According to DD-r2SCAN, interstitial H adjacent to an O vacancy in monoclinic hafnium oxide (O sublattice position coordinated by 3 Hf atoms, mean separation 2.08 Å, total spin magnetization 1 μB (charge state +2), 0 μB (charge state +1), metastable state of the +1 defect) (remark: one charge is never the lowest (negative U); the pair isn't bound at some charges; such values missed their lab check) has a relaxation energy (charge +2, from the geometry of charge +1) of 1.10 eV, a Huang Rhys factor (charge +2, from the geometry of charge +1) of 36, an effective phonon energy (charge +2, along the +2/+1 configuration coordinate) of 25 meV, a relaxation energy (charge +1, from the geometry of charge +2) of 1.03 eV, a Huang Rhys factor (charge +1, from the geometry of charge +2) of 34 and an effective phonon energy (charge +1, along the +2/+1 configuration coordinate) of 24 meV.
According to DFT-r2SCAN, Sc at the Si position adjacent to P at the C position in 4H-silicon carbide [P6₃mc] (on the quasi-cubic site of C and the quasi-cubic site of Si, net spin 1 μB at charge +1 and 0 μB at charge 0) (remark: such values missed their lab check) has a relaxation energy (charge +1, from the geometry of charge 0) of 0.17 eV, a Huang Rhys factor (charge +1, from the geometry of charge 0) of 2.8, an effective phonon energy (charge +1, along the +1/0 configuration coordinate) of 41 meV, a relaxation energy (charge 0, from the geometry of charge +1) of 0.29 eV, a Huang Rhys factor (charge 0, from the geometry of charge +1) of 4.5 and an effective phonon energy (charge 0, along the +1/0 configuration coordinate) of 53 meV.
According to DFT-r2SCAN, interstitial O adjacent to substitutional Al in Si (silicon) (N↑ − N↓ equivalent to 0 μB at q = +1 and 1 μB at q = 0) (remark: one charge is never the lowest (negative U); one charge would lose its carrier to a band; from an extrapolated curve; such values missed their lab check) has a relaxation energy (charge +1, from the geometry of charge 0) of 0.29 eV and a relaxation energy (charge 0, from the geometry of charge +1) of 0.95 eV.
At the DFT-r2SCAN level, Ni at the Ti position in anatase titanium dioxide [I4₁/amd] (N↑ − N↓ equivalent to 1 μB at q = -1 and 2 μB at q = -2) (remark: such values missed their lab check) shows a relaxation energy (charge -1, from the geometry of charge -2) of 0.97 eV, a Huang Rhys factor (charge -1, from the geometry of charge -2) of 16, an effective phonon energy (charge -1, along the -1/-2 configuration coordinate) of 53 meV, a relaxation energy (charge -2, from the geometry of charge -1) of 0.99 eV, a Huang Rhys factor (charge -2, from the geometry of charge -1) of 21 and an effective phonon energy (charge -2, along the -1/-2 configuration coordinate) of 41 meV.
At the DD-r2SCAN level, C at the O position in monoclinic zirconia (at the O site with 3 Zr neighbors (average distance 2.09 Å), spin moment 0 μB in the +6 charge state and 1 μB in the +5 charge state) (remark: it has rearranged away from the named sites; one charge is never the lowest (negative U); an unsure charge correction; such values missed their lab check) shows a relaxation energy (charge +6, from the geometry of charge +5) of 2.23 eV, a Huang Rhys factor (charge +6, from the geometry of charge +5) of 41, an effective phonon energy (charge +6, along the +6/+5 configuration coordinate) of 51 meV, a relaxation energy (charge +5, from the geometry of charge +6) of 1.58 eV, a Huang Rhys factor (charge +5, from the geometry of charge +6) of 28 and an effective phonon energy (charge +5, along the +6/+5 configuration coordinate) of 54 meV.
According to DFT-r2SCAN, a vacancy of Al in theta-Al2O3 [C2/m] (on the Al site with 4 O neighbours at a mean 1.77 Å, net spin 2 μB at charge -1 and 1 μB at charge -2, in a metastable form at charge -2) (remark: such values missed their lab check) has a relaxation energy (charge -1, from the geometry of charge -2) of 0.79 eV, a Huang Rhys factor (charge -1, from the geometry of charge -2) of 11, an effective phonon energy (charge -1, along the -1/-2 configuration coordinate) of 58 meV, a relaxation energy (charge -2, from the geometry of charge -1) of 0.85 eV, a Huang Rhys factor (charge -2, from the geometry of charge -1) of 12 and an effective phonon energy (charge -2, along the -1/-2 configuration coordinate) of 60 meV.
At the HISS level, Bi on Y's site in cubic Y2O3 [Ia-3] (on the Y site with 6 O neighbours at a mean 2.28 Å, net spin 1 μB at charge -1 and 0 μB at charge -2, in a metastable form at charge -2) (remark: one charge is never the lowest (negative U); such values missed their lab check) shows a relaxation energy (charge -1, from the geometry of charge -2) of 1.33 eV, a Huang Rhys factor (charge -1, from the geometry of charge -2) of 79, an effective phonon energy (charge -1, along the -1/-2 configuration coordinate) of 14 meV, a relaxation energy (charge -2, from the geometry of charge -1) of 1.39 eV, a Huang Rhys factor (charge -2, from the geometry of charge -1) of 74 and an effective phonon energy (charge -2, along the -1/-2 configuration coordinate) of 16 meV.
According to HISS, interstitial H adjacent to O at the N position in beta-silicon nitride (N sublattice position coordinated by 3 Si atoms, mean separation 1.74 Å, total spin magnetization 1 μB (charge state -1), 0 μB (charge state -2), metastable state of the -1 defect) (remark: one charge is never the lowest (negative U); it has rearranged away from the named sites; the pair isn't bound at some charges; such values missed their lab check) has a relaxation energy (charge -1, from the geometry of charge -2) of 2.02 eV and a relaxation energy (charge -2, from the geometry of charge -1) of 2.14 eV.